DFT results

| compound | symmetry | system | theory | remark | result |
|---|---|---|---|---|---|
| Ta₃Nb₂VAsP₅ | Cm | - | PBEsol | - | mean atomic volume 15.4 Å³/atom |
| MoFe₂B₄ | Immm | (001) face, t_film = 18.9 Å | PBE | - | work function 4.45 eV |
| TiSi₂ (titanium disilicide) | - | (001)-oriented slab, approximately 7 Å thick | r²SCAN | - | work function 4.49 eV |
| alpha-titanous chloride | - | two-dimensional (2D) nanosheet, 2 layers thick | HSEsol | - | net magnetization 0.25 Bohr magnetons per atom |
| Bi2Te2S | R3m | sheet, 1 layer | PBE+D3(BJ) | - | average nearest-neighbor distance 2.969 Å; distance between the outermost atomic planes 7.315 Å; unit cell dimension a 4.238 Å |
| ordered Hf₀.₇₅Zr₀.₂₅N | Cm | - | PBE | - | near-Fermi-level density of states (DOS, window half-width ≈ 0.4 eV) 0.256 states/eV per atom |
| Sc2TaNbO8 | P2 | - | MACE-MPA-0 (machine-learned potential) | - | mean atomic volume 12.0 Å³/atom |
| WIrO₄ | Cmmm | (010) face, t_film = 6.7 Å | PET-OMAD-S (machine-learned potential) | - | surface formation energy 1.07 J/m2 |
| Ta₂NbVO₁₀ | Pm | - | PBEsol | doubtful: the cell isn't fully relaxed | formation energy from the elements -2.62 eV/atom |
| MnFe | P4/mmm | (110) face, t_film = 5.1 Å | PBEsol | doubtful | surface formation energy 3.98 J/m2 |
| rammelsbergite (nickel diarsenide) | Pnnm | Cu_Ni center, 1 out of 8 | PET-OMat-S (machine-learned potential) | - | substitution energy 1.13 eV |
| CoPtNi₂Si₄ | P2₁/m | Zn_Si center (next to 2 Co, 3 Ni, 1 Pt and 2 Si), 12.5% Zn substitution | r²SCAN | - | near-Fermi-level density of states (DOS, window half-width ≈ 0.4 eV) 0.296 states/eV per atom |